DFT results

1. monoclinic Sc$_{2}$Ba$_{2}$O$_{5}$ (No. 8), N-on-O substitution (N$_{\mathrm{O}}$) (4-fold site), substitution level 1/20: r2SCAN+D3(BJ)-ATM net spin magnetisation per cell 1 μB, maximum spin magnetic moment on a single atom 0.694 μB
2. rhombohedral InScO$_{3}$ (No. 146), P-on-O substitution (P$_{\mathrm{O}}$) (site 2 of 2), substitution level 1/24: SCAN+rVV10 net spin magnetisation per cell 1 μB, maximum spin magnetic moment on a single atom 0.312 μB